N on O's site next to N on O's site in MgO (Fm-3m) (charge +1, spin 1/2, about D2h symmetry, nucleus: Mg with 4 O at 1.95 to 2.20 Å and 2 N at 1.97 Å, 1.97 Å from the atom with the most spin, mean of 2 alike) was studied in PBEsol on HSE06 geometries (remark: this charge is never the stable one; the isotropic part lacks core polarization), where its isotropic ²⁵Mg hyperfine coupling a equals 2.05 MHz and its axial ²⁵Mg hyperfine coupling b (A∥ = a + 2b) equals -0.26 MHz.